Calculated properties

Crystal & Space group & System & Functional & Remark & Result \\
\hline
diamond cubic Si & Fd-3m & Sb on Si's site next to Se on Si's site, charge 0, spin 1/2, about C3v symmetry, nucleus: Si with 4 Si at 2.36 Å, 4.46 Å from the atom with the most spin, mean of 3 alike & r²SCAN on HSE06 geometries & probably depends on the cell's size; the isotropic part lacks core polarization & isotropic part of the ²⁹Si hyperfine tensor -14.3 MHz; ²⁹Si anisotropic HFCC A$_{aniso}$ (A∥ = A$_{iso}$ + 2A_aniso) 0.11 MHz \\
gas-phase dissociation MoCp(OH)2 → Mo(OH)2 + Cp & - & - & CCSD(T)//ωB97X-D3(BJ) & not checked against measurements; a ground state's spin is unsure & BDE(0 K) 3.67 eV \\
hydrogen-occupied oxygen vacancy (one H) in a-Ga-Sn-Zn-O, metal atomic ratio Ga:Sn:Zn = 1:2:4 & - & averaged over sites & DD-PBE0 & a learned potential made the glass; not checked against measurements; some of its traps are shallow in r2SCAN, and may ionise in a larger cell; at some sites another trap is over 1 eV lower & (−/+) CTL below the CBM 0.06 eV; CTL (+1/-1) depth from the CBM, including any downhill hop at each charge -0.09 eV \\
(111)-oriented TiN with O on every N site of the next growth layer and H attached to one of every three such O atoms & - & C atom (in C6H18HfN3; bonded to 3 H and N; one of 6 alike) of the adsorbed product of the step O-H* + Hf(NMe2)4 → O-Hf(NMe2)3* + HNMe2, 1.08 nm⁻² coverage & RPBE ΔSCF on r²SCAN+rVV10 geometries & not checked against measurements; an idealized termination; the product may have lower forms; the hole is probably overscreened in this small cell & core-level C 1s binding-energy shift (relative to C bonded to 3 H and N in gaseous Hf(NMe2)4, a mean over 8 such atoms, after adding the adsorbate-free surface's work function) -1.23 eV \\
an extra Fe atom in organosilicate glass (SiCOH) with one methyl group to each Si & - & charge +1, Fermi level at mid-gap, mean over cells' lowest sites & r2SCAN & not checked against measurements; the glass is a bond-switching model & heat of solution relative to bulk Fe 3.17 eV; E$_{sol}$ vs. isolated Fe atom -1.46 eV \\
rutile GeO2 & P42/mnm & Cu on Ge's site, net spin 3 μB at charge 0 and 2 μB at charge -1 & HISS & the carrier changes its orbital on the way; such barriers missed their lab check, and real ones can be far lower & classical thermal barrier for electron capture from the 1D configuration-coordinate model, starting charge state 0 2.22 eV; Marcus barrier for electron capture in charge state 0 1.50 eV; Marcus-theory energy barrier to hole capture, initial charge -1 0.02 eV \\
GaAlAs2 (P-4m2) with Zn on 3.12% of the Ga sites (3.4×10²⁰ cm⁻³) & - & ordered alloy, periodic array of neutral dopants, at the undoped r2SCAN lattice, no spin-orbit coupling & r2SCAN & not checked against measurements & hole–dopant coupling strength (RMS matrix element × cell volume, Δk = 0.48 Å⁻¹, 0.17 eV from the VBM) 47 eV Å³ \\
non-crystalline In-Ga oxide of metal composition In:Ga = 2:1 & - & Ga atom (bonded to 6 O; 2.67 Å from the defect) at interstitial H (charge -1; as a hydroxyl; nearest metals In at 2.5 Å, Ga at 2.7 Å, In at 2.8 Å, In at 2.8 Å and Ga at 2.9 Å) & HSE06 on r²SCAN geometries & such values missed their lab check; a learned potential made the glass; it may ionize in a larger cell; metals trap two of the electrons, and in HSE06 such forms are almost never as stable as charge +1; includes a lasting rearrangement of the glass & nuclear quadrupole coupling constant C_Q of ⁷¹Ga 21.3 MHz \\
β-Si$_{3}$N$_{4}$(0001) with surface densities of 6.0 nm⁻² for NH$_{2}$ and 6.0 nm⁻² for NH & - & band of the rock of NH2 bonded to Si (the 2nd highest in wavenumber of 3 such; one mode per cell) at the reacting site after the step N-HfCl(NH2)2* + NH3 → N-Hf(NH2)3* + HCl (earlier: HfCl4 binds at N-H and loses Cl as HCl, then NH3 replaces the grafted group's Cl with NH2, releasing HCl (twice)), in-plane cell area of 1.5 nm² & rev-vdW-DF2 & such values missed their lab check in r2SCAN+rVV10; the product may have lower forms & harmonic vibrational frequency 923 cm⁻¹ \\
HfO$_{2}$ (hafnium oxide) & Pca2$_{1}$ & pair made of O-site C and O-site N, charge +1, at a 4-fold site of O, C1 symmetry, atom: the defect's C, with 1 N, 4 Hf and 2 O as neighbours & r2SCAN & - & maximum eigenvalue of the atom's 3×3 on-site Hessian block (all other atoms frozen) 45.8 eV/Å²; on-site IFC (intermediate axis, other atoms fixed) 21.7 eV/Å²; on-site force constant along the softest direction (all other atoms fixed) 6.71 eV/Å² \\
non-crystalline Ga-Zn oxide of metal composition Ga:Zn = 1:5 & - & O atom (bonded to 1 Ga and 3 Zn; 2.68 Å from the defect) at interstitial H (charge -1; as H on metal; nearest metals Zn at 1.7 Å, Ga at 1.8 Å, Zn at 2.2 Å, Zn at 3.0 Å and Zn at 3.1 Å) & HSE06 on r²SCAN geometries & such values missed their lab check; a learned potential made the glass; usually not the lowest form at this charge & ¹⁷O quadrupole coupling C_Q (eQV_zz/h) 2.76 MHz \\
SiC (silicon carbide) & F$\bar{4}$3m & substitutional N on the C site at the Si-core 30° Shockley partial, Burgers vector 1/6⟨112⟩, line along ⟨110⟩, glide plane (111), core structure: glide set, with its core atoms paired along the line, one defect per 12.3 Å of line & HSE06 on r²SCAN geometries & the same calculation in r2SCAN missed its lab check in Si & dislocation binding energy of the defect with charge +1, positive if attractive 0.28 eV \\
Si$_{0.5}$Ge$_{0.5}$(100) with OH bonded to each dimer's Si and H bonded to its Ge, alternating from side to side along the dimer row & - & band of the Si-O stretch of OH bonded to Si (mixed with the bend of OH bonded to Si; motion of the slab's own bonds; the lower in wavenumber of 2 such; 3 modes per cell) at the reacting site before the step O-H* + SiMe3(NMe2) → O-SiMe3* + HNMe2, in-plane cell area of 1.2 nm² & r²SCAN+rVV10 & not checked against measurements; one random arrangement of the alloy & surface-normal component of the infrared intensity per cell 230 km/mol \\
amorphous InGaZnO_x (In/Ga/Zn molar ratio 5/1/6) & - & O atom (bonded to 2 In and 1 Zn at 1.90 to 2.17 Å), defect-free, melt-quenched sample 5 & r²SCAN with semicore states & such values missed their lab check; a learned potential made the glass & ¹⁷O quadrupole coupling C_Q (eQV_zz/h) 5.79 MHz \\
B interstitial near the amorphous Al$_{2}$O$_{3}$/amorphous InGaZn$_{4}$O$_{7}$ interface & - & on the a-InGaZn$_{4}$O$_{7}$ side, 1.2 Å from interface 1, bonds to O: 3 at charge +3, 3 at charge +1 & TASK & one site in one model; one charge is only metastable; not converged with the cell's size; its depth differs with its charge; the same calculation in HSE06 missed its lab check & E(+3/+2) − E$_{V}$, with E$_{V}$ of amorphous InGaZn$_{4}$O$_{7}$ 3.84 eV \\
HBr on the (001) face of fluorinated monoclinic ZrO$_{2}$ with 7.5 bridging F/nm² & - & molecularly adsorbed at 0.93 per nm² & ωB97M-V//r²SCAN+rVV10 & not checked against measurements; at best metastable, as a reacted form is lower in r2SCAN+rVV10 & ΔE$_{ads}$ (negative means binding) -0.58 eV \\